First-principles data

## near-interfacial V_O in an amorphous Al₂O₃/SiO₂ bilayer, both layers amorphous, 6.1 Å into the amorphous SiO2 from interface 1, total charge 0, reaction: among the atoms of Si-Si + H2, a step that breaks H-H and forms Si-H and Si-H
RPBE + transition-state theory with a kT/h prefactor results
remark: one path at one site in one model; a more direct path may be much lower; may include a change elsewhere in the stack; not checked against measurements
log10 kf (kf in s⁻¹, ZPE-corrected) at 125 °C: -3.0
log10 kf (kf in s⁻¹, ZPE-corrected) at 400 °C: 3.7
log10(k_reverse [s⁻¹]) at 125 °C, incl. ZPE: -33.4
log10(k_reverse [s⁻¹]) at 400 °C, incl. ZPE: -14.2

## VO(NH₂)⁺ → O⁺ + V(NH₂) in the gas phase
ωB97M-V//ωB97X-D3(BJ) results
remark: not checked against measurements
dissociation energy D_0: 12.43 eV

## near-interface V_N in a pseudomorphic Al₀.₂₅Ga₀.₇₅N/GaN(0001) heterostructure, 4.2 Å deep in GaN from interface 1, the Ga-polar (0001) face of GaN in contact with Al₀.₂₅Ga₀.₇₅N, 4-fold Ga coordinated
hybrid DFT (HSE06) results
remark: one site in one model; this method missed its lab check
+1/0 CTL relative to the Al₀.₂₅Ga₀.₇₅N VBM: 3.36 eV
trap depth below the Al₀.₂₅Ga₀.₇₅N conduction band edge, +1/0 transition: 0.36 eV
0/-1 CTL relative to the GaN VBM: 3.17 eV
trap depth below the GaN conduction band edge, 0/-1 transition: 0.04 eV
0/-1 CTL relative to the Al₀.₂₅Ga₀.₇₅N VBM: 3.42 eV
trap depth below the Al₀.₂₅Ga₀.₇₅N conduction band edge, 0/-1 transition: 0.30 eV

## the aqueous equilibrium [Fe(CN)2(H2O)4] + CN⁻ ⇌ [Fe(CN)3(H2O)3]⁻ + H2O, ligand, in any protonation state: cyanide
ωB97M-V/SMD//B3LYP-D4 with 12 explicit outer waters results
remark: this method missed its lab check; the method's mean absolute error on like measurements is 1.8 log units; a species may have a lower form
binding constant expressed as log10 K at 25 °C: 3.7
ΔrG° at 25 °C: -21.1 kJ/mol

## dissociation of gaseous Zr(SiCl₃)Cl₃ into ZrCl₃ and SiCl₃
PBE0-D3(BJ)//ωB97X-D3(BJ) results
remark: not checked against measurements
ΔE_diss(0 K): 2.42 eV

## gas-phase DI channel e⁻ + OsBr₃ → 2e⁻ + OsBr₂⁺ + Br
B2GP-PLYP-D3(BJ)//ωB97X-D3(BJ) results
remark: not checked against measurements
thermochemical reaction threshold ΔE(0 K): 11.69 eV

## CH3C(CH3)OH adsorbed on Rh(111)
rev-vdW-DF2 results
q_ads (Bader): -0.04 e
ΔWF on adsorption, 1.01 nm² per adsorbate: -0.76 eV
upper end of the adsorbate's harmonic vibrational spectrum: 3469 1/cm

## O vacancy with added Cl near the amorphous SiO₂/amorphous InGaZnO₄ interface, 1.2 Å deep in a-InGaZnO₄, measured from interface 2
HISS results
remark: one site in one model; includes a wider rearrangement of the stack; a lower structure may be missing; not checked against measurements
detachment energy of chlorine as a free atom when the Fermi level lies at the valence band edge of amorphous InGaZnO₄: 0.99 eV
binding energy of Cl relative to a free Cl atom (positive if bound), Fermi level at midgap of amorphous InGaZnO₄: 2.76 eV

## a-Si₃N₄ with 4.3 NH₂/nm² and 4.3 NH/nm², F atom (bonded to Si; F-Si 1.62 Å) of intact adsorbed SiF4, coverage = 0.86/nm2
r2SCAN+rVV10 results
remark: one small patch, and a learned potential made the glass; the surface is metastable, as it has a lower form; at best metastable, as a reacted form is lower
perpendicular height above the outermost heavy atom of the adsorbate-free substrate: 1.3 Å

## orthorhombic LuNiB₄ (lutetium nickel boride) in Pbam, r2SCAN-optimized geometry with lattice parameters c < a < b
DFT (PBEsol) results
ballistic-limit conductance per cross-sectional area, current crossing the (111) plane: 0.538 ×10¹⁵ S/m²

## clean Si(001)-2x1, reaction P (second layer) + Si (top layer) → P (top layer) + Si (second layer) (direct exchange between the top two layers; the two bonded atoms swap places directly, with no adatom or vacancy to help), cell cross-section 2.36 nm² parallel to the surface
rev-vdW-DF2//r2SCAN+rVV10 results
remark: not checked against measurements; a bare dimer is flat rather than buckled in some state; its electronic state is in doubt
ΔE‡: 1.32 eV

## the reaction CH* + O* → OH* + C* on Pt(111)
harmonic transition-state theory on r2SCAN+rVV10//rev-vdW-DF2 results
remark: the same calculation in rev-vdW-DF2 missed its lab check on barriers
log10 of the forward rate coefficient in s⁻¹ per surface site at 200 °C, for unit coverages of the reactants: -8.3
log10 of the forward rate coefficient in s⁻¹ per surface site at 300 °C, for unit coverages of the reactants: -4.5
log10 of the forward rate coefficient in s⁻¹ per surface site at 400 °C, for unit coverages of the reactants: -1.8
log10 of the reverse rate constant in s⁻¹ at 300 °C, per site at unit coverages: -0.9

## amorphous phase of In-Ga-Zn-O with 5:1:3 cation stoichiometry, O atom (bonded to 2 In and 1 Ga; 3.41 Å from the defect) at interstitial H (charge +1; as a hydroxyl; nearest metals Zn at 2.2 Å, Ga at 2.4 Å, In at 2.5 Å, In at 2.8 Å and In at 2.9 Å)
DFT (r2SCAN) results
remark: such values missed their lab check; a learned potential made the glass
C_Q(¹⁷O): 4.82 MHz
quadrupole asymmetry parameter η: 0.19

## single H trapped at an O vacancy in amorphous In–Ga–O with an In:Ga cation ratio of 2:1
DFT (r2SCAN) results
remark: a learned potential made the glass; not checked against measurements; leaves out levels buried in the valence band; some of its traps are shallow in r2SCAN, and may ionise in a larger cell
standard deviation among sites of the filled Kohn-Sham defect level, charge state -1: 0.30 eV

## gas-phase DEA channel Mo(CO)(NH₃) + e⁻ → Mo(NH₃)⁻ + CO
CCSD(T)//ωB97X-D3(BJ) results
remark: not checked against measurements
thermochemical reaction threshold ΔE(0 K): 0.81 eV

## a-TiO₂ (4.1 OH/nm²), tricarbonyl(trimethylenemethane)ruthenium adsorbed on a full inhibitor layer of butanethiol (bound by BuSH + OH* → C4H9S* + H2O; 2.7 per nm²), cell footprint 1.46 nm²
rev-vdW-DF2//r2SCAN+rVV10 results
remark: not checked against measurements; one patch of a glass that a learned potential made
E_ads of the molecule (negative = bound): -0.65 eV

## gas-phase dissociative ionization e⁻ + CuCl(SMe2) → CuCl⁺ + Me2S + 2 e⁻
B2GP-PLYP-D3(BJ)//ωB97X-D3(BJ) results
remark: not checked against measurements
thermochemical reaction threshold ΔE(0 K): 12.01 eV

## clean Mo(110), MoO2Cl2 adsorbed on a full inhibitor layer of N,N-dimethylaniline (bound by PhNMe2 → C8H10N* + ½ H2; 2.0 per nm²), cell footprint 1.54 nm²
r2SCAN+rVV10 results
shortest distance from the molecule's O to the surface's Mo: 2.07 Å
shortest Mo(molecule)–Mo(surface) distance: 2.51 Å
height of the precursor's Mo relative to the undisturbed layer's topmost non-H atom: -1.8 Å
net Bader charge of the adsorbed molecule: -2.49 e

## diamond (C), H_C, 1 × 10²⁰ defects per cm³ in the -1 charge state, 2 unpaired spins each, hydrogen displaced from the lattice site on relaxation, excluding scattering by free carriers
r2SCAN + T-matrix and Boltzmann transport results
remark: this method missed its lab check on dopants that give free carriers; leaves out scattering by the defect's spin or reorientation
lattice contribution to the thermal conductivity at 200 K: 1560 W m-1 K-1
lattice contribution to the thermal conductivity at 400 K: 583 W m-1 K-1
lattice contribution to the thermal conductivity at 600 K: 459 W m-1 K-1

## am-InGaZnO₄, In atom (bonded to 5 O; to 6 O without the defect; 2.43 Å from the defect) at an O vacancy (charge +2; the missing O was bonded to 2 In and 1 Zn; nearest metals Zn at 2.1 Å, In at 2.2 Å, In at 2.4 Å, Ga at 3.1 Å and Ga at 3.4 Å)
HSE06 on r2SCAN geometries results
remark: such values missed their lab check, which had only other elements; a learned potential made the glass
nuclear quadrupole interaction constant C_Q(¹¹⁵In): 234 MHz

## a free-standing (001) film of 6 cation layers cut from tetragonal (P42/nmc) Hf0.5Zr0.5O2, indexed on a 3.6 × 3.6 × 5.2 Å cell, Hf and Zr in alternate planes, with 1 × (O replaced by 2 F) on each face per 26 Å² cell
r2SCAN+rVV10 results
remark: not checked against measurements; the film left that phase as it relaxed, and what it became depends on the search
cation layer 1–2 spacing (surface layer = 1, avg. of both sides): 2.665 Å
cation layer 2–3 spacing (surface layer = 1, avg. of both sides): 2.677 Å
cation layer 3–4 spacing (surface layer = 1, avg. of both sides): 2.664 Å

## loss of one H atom from adsorbed CH₂NH to the Co/Si-terminated CoSi(100) surface, leaving CH₂N* and H*
rev-vdW-DF2 results
remark: this method missed its lab check
barrier height from the adsorbed reactant to the transition state: 1.41 eV
energy of the activated complex relative to the reactant in the gas phase: -0.57 eV

## a-Ta₂O₅ (4.7 OH/nm²), reaction O-H* + HfCl4 → O-HfCl3* + HCl at a full inhibitor layer of acetic acid (bound by AcOH + OH* → C2H3O2* + H2O; 3.9 per nm²), less one molecule per cell,, 1.27 nm² periodic slab, gas held at 10 Pa
transition-state theory on optB88-vdW//r2SCAN+rVV10 results
remark: not checked against measurements; one patch of a glass that a learned potential made; the slab has a lower form; with estimated vibrations
Arrhenius activation energy of the reaction from the adsorbed state at 250 °C: 0.40 eV
log10 of the rate constant from the adsorbed state in s⁻¹ at 250 °C: 9.3
log10 γ (γ = reaction probability per collision) at 250 °C: 0.0

## (2×1)-reconstructed Ge(100) surface with each dimer atom capped by a single H, ordered monolayer of the alkyne C12H5F17 (Ge-H* + R-C≡CH → Ge-CH=CHR*, R = 1H,1H,2H,2H-perfluorodecyl), 3.13 molecules per square nanometre, with 2 in the computational cell
rev-vdW-DF2 results
gauche defect count of the molecular tails: 0 per cell
average number of bonds to the surface: 1 per molecule
mean d(C_mol–Ge_surf): 1.95 Å

## gas-phase reaction BiMe2Ph → BiMe2 + Ph
ωB97M-V//PBE0-D3(BJ) results
remark: not checked against measurements
reaction enthalpy for bond cleavage at 298 K: 254.9 kJ/mol
ΔrG (298 K, 1 bar): 203 kJ/mol
ΔrG (500 K, 1 bar): 165 kJ/mol
ΔrG (700 K, 1 bar): 129 kJ/mol

## cubic Hf-Rh compound HfRh₃ in Pm3̄m
r2SCAN + spin-orbit coupling results
remark: not checked against measurements
square of the Drude plasma energy, (ħω_p)²: 36.7 eV²

## rutile TiO2 with 1 Sn for Ti in 8 formula units, (110) film clamped to the lattice of IrO2, space group P1, the ideal rutile cell's axes a ≤ b
r2SCAN+rVV10 results
remark: not checked against measurements
unit-cell dimension a: 4.502 Å
cell length b: 4.502 Å
unit cell parameter c: 3.161 Å
unit-cell volume per formula unit (V/Z): 32.03 Å³
largest departure of a unit-cell angle from 90°: 0.6 degrees

## the gas-phase reaction LiEt → LiH + C2H4
transition-state theory on ωB97M(2)//PBE0-D3(BJ) results
remark: not checked against measurements; the saddle lies below the separated products
log10 of the high-pressure-limit unimolecular rate constant k∞ in s⁻¹ at 200 °C: 3.6
log10 of the high-pressure-limit unimolecular rate constant k∞ in s⁻¹ at 300 °C: 5.2
log10 of the high-pressure-limit unimolecular rate constant k∞ in s⁻¹ at 400 °C: 6.4

## H-decorated Sn_In defect in the near-interface region of a-Al₂O₃ on bixbyite In₂O₃(001), at a depth of 3.7 Å from interface 1 in bixbyite In₂O₃
hybrid DFT (HSE06) results
remark: one site in one model; not checked against measurements
binding energy (positive if bound) relative to interstitial H 7.3 Å into the bixbyite In2O3 (Fermi level at the VBM of bixbyite In2O3): -0.51 eV
binding energy (positive if bound) relative to interstitial H 7.3 Å into the bixbyite In2O3 (Fermi level at mid-gap of bixbyite In2O3): -0.51 eV
binding energy (positive if bound) relative to interstitial H 7.3 Å into the bixbyite In2O3 (Fermi level at the CBM of bixbyite In2O3): -0.51 eV

## second transition state in the aqueous cleavage of the Si-Si bond of Si(OH)3-SiH3 (a cluster model of silicon) by F⁻, 1 further explicit water, etchant at 1 mol/L, associative path; at this point: Si-Si breaks and H transfer
B3LYP-D4/C-PCM results
r(Si–Si_leaving): 3.284 Å
magnitude of the imaginary wavenumber: 80 1/cm

## ReO₂H⁺ → O⁺ + Re(O)H in the gas phase
ωB97M-V//ωB97X-D3(BJ) results
remark: not checked against measurements; a ground state's spin is unsure
dissociation energy D_0: 10.91 eV

## gaseous LiMe, name: methyllithium
ωB97M-V without VV10//ωB97X-D3(BJ) results
dipole moment: 5.65 D